Calculated properties

PW91 predicts that AgO₂ (silver oxide) (P4₂/mnm, no. 136) has a mean atomic volume of 15.9 Å3/atom.
DFT-PBE predicts that Ta₂S₅ (tantalum sulfide) (Pbam, no. 55) has a mean atomic volume of 27.4 Å3/atom.
HSE06@PBE gives SiC (P3m1, no. 156) a theoretical electronic band gap of 1.90 eV. In experiments on SiC (phase not stated), the band gap is 3.25 eV.
optB88-vdW predicts that NbW₃S₈ (niobium tungsten sulfide) (P6̄m2, no. 187) (at 0.5 GPa) (remark: doubtful) has a N(E) within ~0.4 eV of E_F of 0.188 states/eV per atom.
WC gives ZnPbSeTe (P3m1, no. 156) a CBM effective mass of 0.35 mₑ.
DFT (r2SCAN) predicts that Ta₅VN₆ (tantalum vanadium nitride) (P6̄, no. 174) (-0.5% [11̄00] uniaxial strain) has a lattice constant a of 5.155 Å, a c-axis length of 5.747 Å, a density ρ of 13.01 g/cm^3, an average nearest-neighbor distance of 2.067 Å, a minimum distance from N to its nearest neighbors of 2.029 Å and a distance from N to its farthest first-shell neighbor of 2.165 Å.
rev-vdW-DF2 gives TiMoSe₃Te (P2₁/m, no. 11) (-0.5% [100] uniaxial strain) a mean lateral strain ε_lat of 0.206 %.
DFT (LDA) gives InH2F (P4/mmm) (+0.75% uniaxial strain along [001]) a N(E) within ~0.2 eV of E_F of 0.070 states/eV per atom, an energy difference ΔE with respect to the unstrained lattice of 0.673 meV per atom and a σ (uniaxial, tension positive) of 1.870 GPa.
WC gives Ni₂GeSi (Pmm2, no. 25) (ε_biax = +1% in the (001) plane) a N(E) within ~0.2 eV of E_F of 0.310 states/eV per atom and an average band velocity magnitude at E_F of 5.795 10⁵ m/s.
revPBE gives HfSn3O8 (P-42m) (at 4 GPa) a CBM effective mass of 0.23 mₑ.
PBE+U gives Ag3CoO3 (P42/mnm) a largest single-site spin moment (m_max) of 1.890 μB.
SCAN predicts that WSe₃ (tungsten selenide) (P4̄2₁m, no. 113) has a CBM effective mass of 1.68 mₑ.